First-principles data

We ran AM05 on SrLaPt₂Ga₂ (P3̄m1) and found that its average DOS within approximately ±0.2 eV of the Fermi level is 0.600 states/eV per atom.
When SrNiCu₂ (R3̄m) is calculated with r²SCAN, the average DOS within approximately ±0.2 eV of the Fermi level is 0.470 states/eV per atom, the mean Fermi velocity ⟨v_F⟩ is 5.168 10⁵ m/s, the unscreened plasma energy averaged over polarisation directions is 4.761 eV, the in-plane Drude plasma frequency is 5.422 eV, the unscreened plasma frequency along c is 3.033 eV and the mean ρ_0 × λ over crystal directions is 14.37 10⁻¹⁶ Ω m².
We ran r²SCAN on ScNbMoGa (P4mm) (+0.5% biaxial strain in the (110) plane) and found that its average DOS within approximately ±0.2 eV of the Fermi level is 0.648 states/eV per atom, its mean Fermi velocity ⟨v_F⟩ is 3.383 10⁵ m/s, its strain energy is 0.506 meV atom⁻¹ and its mean in-plane normal stress in the tension-positive convention is 0.932 GPa.
We ran TM on Ba₂AuCu (R3m) (ε_[11̄00] = +1.2%, uniaxial) and found that its average DOS within approximately ±0.2 eV of the Fermi level is 0.705 states/eV per atom and its mean Fermi velocity ⟨v_F⟩ is 3.373 10⁵ m/s.
We ran BEEF-vdW on Ta₂W₃CN₄ (P6̄m2) (using the Ta₂Nb₃CN₄ cell parameters) and found that its average DOS within approximately ±0.2 eV of the Fermi level is 0.420 states/eV per atom.
When orthorhombic SrCuO₂ is calculated with vdW-DF-cx, the average DOS within approximately ±0.2 eV of the Fermi level is 0.174 states/eV per atom.
We ran GGA-PBEsol on LaPtZnAl₂ (I4mm) and found that its average DOS within approximately ±0.2 eV of the Fermi level is 0.581 states/eV per atom, its Voigt–Reuss–Hill shear modulus is 39.23 GPa, its E_VRH is 103.8 GPa, its single-crystal elastic constant C11 is 148.6 GPa, its single-crystal elastic constant C12 is 57.80 GPa and its single-crystal elastic constant C13 is 81.69 GPa.
When Sr₂PtCu (R3m) is calculated with PBEsol+SOC, the average DOS within approximately ±0.2 eV of the Fermi level is 0.702 states/eV per atom.
When MgPt₆Ag (Fm3̄m) is calculated with r²SCAN (remark: doubtful), the average DOS within approximately ±0.2 eV of the Fermi level is 0.774 states/eV per atom.
We ran vdW-DF2 on TiNb₂Mo₃ (Cmm2) and found that its average DOS within approximately ±0.2 eV of the Fermi level is 1.111 states/eV per atom.
We ran r²SCAN+D3(BJ) on ZrV₂C₂ (Immm) (using the ZrTa₂C₂ cell parameters) and found that its average DOS within approximately ±0.2 eV of the Fermi level is 0.445 states/eV per atom.
When Mo₄Ru (I4/m) is calculated with HISS, the average DOS within approximately ±0.2 eV of the Fermi level is 0.680 states/eV per atom.
When PtNi₄Al₅ (P4/mmm) is calculated with DFT-LDA, the average DOS within approximately ±0.2 eV of the Fermi level is 0.392 states/eV per atom.
We ran r²SCAN on W2VMoC4 (R3m) (on the lattice of Ti2VMoC4) and found that its average DOS within approximately ±0.2 eV of the Fermi level is 0.531 states/eV per atom.
We ran WC on SrYPtGa (Amm2) (using the CaYPtGa cell parameters) and found that its average DOS within approximately ±0.2 eV of the Fermi level is 0.877 states/eV per atom and its mean Fermi velocity ⟨v_F⟩ is 2.843 10⁵ m/s.
We ran optB88-vdW on TaNbSi (Fmmm) and found that its average DOS within approximately ±0.2 eV of the Fermi level is 0.673 states/eV per atom.
When ordered Hf₁.₅Zr₀.₅N (Amm2) (using the ZrTi₃N₂ cell parameters) is calculated with HISS, the average DOS within approximately ±0.2 eV of the Fermi level is 0.289 states/eV per atom.
When CaLa₂Zn₃ (P4/mmm) is calculated with N12, the average DOS within approximately ±0.2 eV of the Fermi level is 0.894 states/eV per atom.
When anti-rutile dititanium nitride (-3% equibiaxial strain in (110)) is calculated with r²SCAN-L, the average DOS within approximately ±0.2 eV of the Fermi level is 0.467 states/eV per atom, the strain energy is 36.52 meV atom⁻¹ and the mean in-plane normal stress in the tension-positive convention is -16.56 GPa.
We ran HSE on ordered La₃As₁.₅P₀.₅ (Cm) (ε = +1.5% along [100], all other strain components zero) and found that its average DOS within approximately ±0.2 eV of the Fermi level is 0.490 states/eV per atom, its strain energy is 1.594 meV atom⁻¹ and its tension-positive uniaxial stress is 0.968 GPa.
When Ni2Al (Fd-3m) is calculated with r²SCAN, the average DOS within approximately ±0.2 eV of the Fermi level is 1.047 states/eV per atom.
We ran r²SCAN on NiF3 (Pm-3m) (on the lattice of TiF3) (remark: doubtful) and found that its average DOS within approximately ±0.2 eV of the Fermi level is 1.208 states/eV per atom and its maximum spin magnetic moment on a single atom is 1.399 μB.
We ran optB88-vdW on Ba₂CuZn (R3m) and found that its average DOS within approximately ±0.2 eV of the Fermi level is 0.863 states/eV per atom and its mean Fermi velocity ⟨v_F⟩ is 3.820 10⁵ m/s.
We ran r²SCAN+SOC on TiVGe (I4/mmm) and found that its average DOS within approximately ±0.2 eV of the Fermi level is 0.521 states/eV per atom.
When TaNb3Mo2C3 (P3m1) is calculated with DFT-LDA, the average DOS within approximately ±0.2 eV of the Fermi level is 0.413 states/eV per atom.
We ran LAK on TiRu₅ (P6̄2m) and found that its average DOS within approximately ±0.2 eV of the Fermi level is 1.272 states/eV per atom.
When Mg₂ScPd₃ (P4/mmm) is calculated with BEEF-vdW, the average DOS within approximately ±0.2 eV of the Fermi level is 0.464 states/eV per atom.
When ordered NbGa₀.₅Al₁.₅ (R3̄m) (under an applied pressure of 9 GPa) is calculated with HSE, the average DOS within approximately ±0.2 eV of the Fermi level is 0.467 states/eV per atom.
We ran GGA-PBEsol on Zr₃NbSi₂C₂ (P3m1) and found that its average DOS within approximately ±0.2 eV of the Fermi level is 0.475 states/eV per atom.
We ran AM05 on B2 CoZr (Pm-3m) (remark: not the ground state) and found that its average DOS within approximately ±0.2 eV of the Fermi level is 1.140 states/eV per atom, its mean Fermi velocity ⟨v_F⟩ is 3.963 10⁵ m/s, its spin polarization near the Fermi level is -9.62 % and its maximum spin magnetic moment on a single atom is 0.336 μB.
When HfAuLi₂ (F4̄3m) (using the HfAuZn₂ cell parameters) is calculated with HSE, the average DOS within approximately ±0.2 eV of the Fermi level is 1.157 states/eV per atom and the mean Fermi velocity ⟨v_F⟩ is 1.919 10⁵ m/s.
We ran r²SCAN on MnP-type nickel monosilicide (ε_[001] = -3%, uniaxial) and found that its average DOS within approximately ±0.2 eV of the Fermi level is 0.225 states/eV per atom, its strain energy is 5.107 meV atom⁻¹ and its tension-positive uniaxial stress is -4.742 GPa.